First-principles data

Compound  System  Functional  Remark  Result
bare NiAl(110)  surface Al atom (bonded to 6 Ni and 2 Al, and to N of the adsorbate; 0.4 Å above the adsorbate-free surface's top heavy atom; one of 2 alike) beside intact adsorbed Hf(NMe2)4, coverage 1.08 per nm²  RPBE ΔSCF on r²SCAN+rVV10 geometries  its lab check passed, but had no case like this  Al 2p3/2 binding energy shift relative to the substrate peak 0.20 eV
pristine W(110)  Al atom (in C2H6Al; bonded to 2 C, and to 4 W of the surface) of reacted AlMe2Cl (split into C2H6Al (on W) and Cl (on W)), 0.88 nm⁻² coverage  RPBE ΔSCF on r²SCAN+rVV10 geometries  not checked against measurements; other products may be lower  Al 2p3/2 XPS chemical shift vs. gas-phase Al(CH3)2Cl (its Al bonded to 2 C and Cl), corrected by adding the work function of the surface without the adsorbate -3.34 eV
Al<sub>2</sub>O<sub>3</sub>(0001) (α phase, clean surface)  surface Al atom (bonded to 3 O, and to Cl of the adsorbate; 0.5 Å above the adsorbate-free surface's top heavy atom) beside reacted GeCl4 (split into Cl3Ge (on Al and O) and Cl (on Al)), 0.73 nm⁻² coverage  r²SCAN ΔSCF on r²SCAN+rVV10 geometries  its lab check passed, but had no case like this; other products may be lower  Al 2p3/2 binding energy shift relative to the substrate peak -0.85 eV; Al 2p3/2 XPS shift due to initial-state effects, measured from the substrate's own peak -1.15 eV; final-state component of the Al 2p3/2 CLS (referenced to the substrate line) 0.30 eV
pristine AlN (10-10) facet  surface Al atom (bonded to 3 N, and to Cl of the adsorbate; 0.1 Å below the adsorbate-free surface's top heavy atom) beside reacted SiH2Cl2 (split into ClH2Si (on Al and N) and Cl (on Al)), 1.08 nm⁻² coverage  HSE06 ΔSCF on r²SCAN+rVV10 geometries  its lab check passed, but had no case like this; other products may be lower  Al 2p3/2 binding energy shift relative to the substrate peak 0.50 eV
bare RuAl(110)  surface Al atom (bonded to 6 Ru and 2 Al, and to F of the adsorbate; level with the adsorbate-free surface's top heavy atom; one of 2 alike) beside reacted F2 (split into 2 × F (on Al and Ru)), coverage 1.00 per nm²  RPBE ΔSCF on r²SCAN+rVV10 geometries  its lab check passed, but had no case like this; other products may be lower  Al 2p3/2 binding energy shift relative to the substrate peak 0.67 eV
pristine Mo(110)  Al atom (bonded to 2 C and Cl, and to 3 Mo of the surface) of intact adsorbed AlMe2Cl, 0.89 nm⁻² coverage  PBEsol ΔSCF on r²SCAN+rVV10 geometries  not checked against measurements; at best metastable, as a reacted form is lower  Al 2p3/2 XPS chemical shift vs. gas-phase Al(CH3)2Cl (its Al bonded to 2 C and Cl), corrected by adding the work function of the surface without the adsorbate -2.88 eV
bare Pnma-NiSi(010) (shortest cell edge along b)  Al atom (bonded to 2 C and Cl, and to 2 Ni of the surface) of intact adsorbed AlMe2Cl, 0.89 nm⁻² coverage  PBEsol ΔSCF on r²SCAN+rVV10 geometries  not checked against measurements; the thin slab distorts; the surface is metastable, as it has a lower form; at best metastable, as a reacted form is lower  Al 2p3/2 XPS chemical shift vs. gas-phase Al(CH3)2Cl (its Al bonded to 2 C and Cl), corrected by adding the work function of the surface without the adsorbate -2.48 eV
bare Ru(0001)  Al atom (in CH3Al; bonded to C, and to 3 Ru of the surface) of reacted AlHMe2 (split into CH4Al (on Ru) and CH3 (on Ru)), coverage 0.99 per nm²  RPBE ΔSCF on r²SCAN+rVV10 geometries  not checked against measurements; other products may be lower  core-level Al 2p3/2 binding-energy shift (relative to Al bonded to H and 2 C in gaseous AlHMe2, after adding the adsorbate-free surface's work function) -2.61 eV
OH-terminated amorphous SiO<sub>2</sub> (4.1 OH nm⁻²)  Al atom (in AlCl2; bonded to 2 Cl, and to 2 O of the surface) of the adsorbed product of the step O-H* + AlCl3 → O-AlCl2* + HCl, 0.69 nm⁻² coverage  PBEsol ΔSCF on r²SCAN+rVV10 geometries  not checked against measurements; one small patch, and a learned potential made the glass; the surface is metastable, as it has a lower form; the product may have lower forms  ΔBE(Al 2p3/2) vs. gas-phase AlCl<sub>3</sub> (reference Al bonded to 3 Cl) -1.83 eV
hydroxylated monoclinic HfO2(-111), with 2.3 terminal OH and 2.3 bridging OH per nm²  Al atom (bonded to 2 C and Cl, and to O of the surface) of intact adsorbed AlMe2Cl, coverage 0.76 per nm²  r²SCAN ΔSCF on r²SCAN+rVV10 geometries  not checked against measurements  Al 2p3/2 binding energy shift relative to Al bonded to 2 C and Cl in gas-phase AlMe2Cl -2.31 eV; initial-state part of the Al 2p3/2 shift (relative to Al bonded to 2 C and Cl in gaseous AlMe2Cl) -1.06 eV; final-state (screening) part of the Al 2p3/2 shift (relative to Al bonded to 2 C and Cl in gaseous AlMe2Cl) -1.25 eV
pristine Cu(111)  Al atom (bonded to Cl, and to 3 Cu of the surface) of intact adsorbed AlCl, 1.14 nm⁻² coverage  PBEsol ΔSCF on r²SCAN+rVV10 geometries  not checked against measurements  core-level Al 2p3/2 binding-energy shift (relative to Al bonded to Cl in gaseous aluminium monochloride, after adding the adsorbate-free surface's work function) -3.70 eV
gaseous hydridodimethylaluminium (AlHMe2)  Al atom (bonded to H and 2 C), isolated molecular species  PBEsol ΔSCF on r²SCAN+rVV10 geometries  its lab check passed, but lacked some of these elements  ΔBE(Al 2p3/2) vs. gas-phase AlCl<sub>3</sub> (reference Al bonded to 3 Cl) -2.63 eV